Simulation summary

With r²SCAN, we obtain for Sr4Cu3Ga (Pmm2, No. 25) an imaginary part of the dielectric constant due to interband transitions at 0.5 eV of 60, an imaginary part of the dielectric constant due to interband transitions at 0.75 eV of 36, an imaginary part of the dielectric constant due to interband transitions at 1 eV of 21, an imaginary part of the dielectric constant due to interband transitions at 1.25 eV of 19, an imaginary part of the dielectric constant due to interband transitions at 1.5 eV of 14 and an imaginary part of the dielectric constant due to interband transitions at 2 eV of 8.8.